DFT results

DFT (r2SCAN) predicts that an O atom (bonded to 3 Ga; 3.60 Å from the defect) at an O vacancy (charge +2; the missing O was bonded to 2 Ga and 1 Zn; nearest metals Ga at 2.3 Å, Zn at 2.4 Å, Ga at 2.6 Å, Ga at 3.5 Å and Ga at 3.6 Å) in amorphous In-Ga-Zn-O (In:Ga:Zn = 1:4:1) (remark: not checked against measurements; a learned potential made the glass; without the cell's charged background, about 0.2 eV higher per unit of positive charge; with the core hole its sign may differ) has an O 1s BE shift (initial state only) vs. mean O BE of the defect-free film of 0.79 eV and an initial-state O 1s core-level shift (CLS) from the same atom's binding energy in the pristine structure of 0.04 eV.
DFT (r2SCAN) predicts that an O atom (of a hydroxyl; neighbours Zn at 1.99 Å (which has 4 O), Zn at 2.14 Å (5 O), In at 2.39 Å (6 O); H at 0.975 Å; 0.97 Å from the defect) at interstitial H (charge -1; as a hydroxyl; nearest metals Zn at 2.4 Å, In at 2.5 Å, Zn at 2.6 Å, In at 2.7 Å and Zn at 2.7 Å) in amorphous InZnO_x (In/Zn = 1/2) (remark: not checked against measurements; a learned potential made the glass; it may ionize in a larger cell; metals trap two of the electrons, and in HSE06 such forms are almost never as stable as charge +1; without the cell's charged background, about 0.2 eV higher per unit of positive charge; with the core hole its sign may differ) has an O 1s BE shift (initial state only) vs. mean O BE of the defect-free film of 0.78 eV and an initial-state O 1s core-level shift (CLS) from the same atom's binding energy in the pristine structure of 0.81 eV.